Simulation summary

YPb2TaO6 (Amm2) by SevenNet-l3i5+D3(BJ) (machine-learned potential) (remark: without LO-TO splitting) -> maximum zone-center phonon frequency (no LO-TO splitting) 766 1/cm
FeCoNi (I4mm) by PBEsol (remark: without LO-TO splitting) -> maximum zone-center phonon frequency (no LO-TO splitting) 277 1/cm